Computed values

At the r²SCAN level, Ba5(BO3)3F (No. 62) shows a rms displacement at 298 K (O, a) of 0.117 Å, a rms displacement at 298 K (O, b) of 0.126 Å, a rms displacement at 298 K (O, c) of 0.107 Å, a rms displacement at 298 K (F, a) of 0.170 Å, a rms displacement at 298 K (F, b) of 0.141 Å and a rms displacement at 298 K (F, c) of 0.115 Å.

According to r²SCAN, Ba2PbB6O12 (No. 167) has a rms displacement at 298 K (O, c) of 0.183 Å and a rms displacement at 298 K (O, perpendicular to c) of 0.100 Å.

At the r2SCAN+U level, Sr2Ni(BO3)2 (No. 12) shows a rms displacement at 298 K (B, a) of 0.070 Å, a rms displacement at 298 K (B, b) of 0.069 Å, a rms displacement at 298 K (B, c) of 0.078 Å, a rms displacement at 298 K (O, a) of 0.079 Å, a rms displacement at 298 K (O, b) of 0.078 Å and a rms displacement at 298 K (O, c) of 0.103 Å.

According to r²SCAN, AlTaO4 (No. 12) has a rms displacement at 298 K (Al, a) of 0.059 Å, a rms displacement at 298 K (Al, b) of 0.065 Å, a rms displacement at 298 K (Al, c) of 0.056 Å, a rms displacement at 298 K (Ta, a) of 0.051 Å, a rms displacement at 298 K (Ta, b) of 0.051 Å and a rms displacement at 298 K (Ta, c) of 0.049 Å.